Computed values

r2SCAN+DMFT at 600 K with a fixed double counting, paramagnetic run on Mn4Rh2As3 (space group Amm2), double counting: fixed, kelvin: 600 finished: PM-state E_gap (DMFT) = 0.0 eV, largest long-lived local moment along one axis in paramagnetic DMFT = 3.68 μ_B, maximum DMFT instantaneous local moment √⟨m_z²⟩ = 3.82 μ_B